Simulation summary

Crystal; Symmetry; Theory; Remark; net magnetization [μ_B/atom]
orthorhombic AlTi15O32; Cmmm; r2SCAN+U; -; 0.00
tetragonal Ba2LaFe2O6F; P4/nmm; r2SCAN+U; -; 0.00
cubic Sr8ON4; F-43m; r2SCAN+rVV10; -; 0.00
trigonal Ti5Ge2Ta2N10; P-3m1; r²SCAN; -; 0.00
monoclinic SrHfSiO5; C2/c; HSE; -; 0.00
BaIn2SiSe6; I422; HSE06+D3; -; 0.00
orthorhombic Nd3CuO; Cmcm; r²SCAN; 4f moments left out; 0.05
KZnH3; C2/c; r²SCAN; -; 0.00
cubic YScPd2; Fm-3m; LDA; -; 0.00
triclinic PbTe23S11O80(SO4); P1; r2SCAN+rVV10; -; 0.00
orthorhombic TaNi5PoSe; Cmcm; r2SCAN+rVV10; -; 0.00
tetragonal Ba2Gd5Sb3Te4; I4/mmm; r²SCAN; -; 0.00